Within RPBE, the (001) facet of AlIr₂Sc₂ [Immm, #71] is found to have a DFT (RPBE) adsorption energy for C* of 2.19 eV.

Within r2SCAN+rVV10, In₃Tb₁₀Sb₃ [P6̄2m, #189] is found to have a ρ of 8.46 g cm⁻³, a formation energy ΔE_cp relative to the most competing phases of -6 meV atom⁻¹ and a density of states at the Fermi level of 0.52 per eV per atom.

HfHoN₂ [P4/mmm, #123] was studied in r2SCAN meta-GGA (remark: 4f levels left out), where its calculated E_g equals 0.00 eV.

Within r2SCAN meta-GGA, Rh₃TiMg₂ [Cmmm, #65] is found to have a mean formation energy of a set of vacancies of 2.08 eV.